MgZnSe2 (space group P-4m2), carbon dopant on a magnesium site (C_Mg), alloy with an ordered atomic arrangement
functional: r2SCAN+rVV10
distance from the C atom to its nearest neighbour, Se (charge -1): 1.75 Å
displacement of the C atom from the lattice site (charge -1): 2.91 Å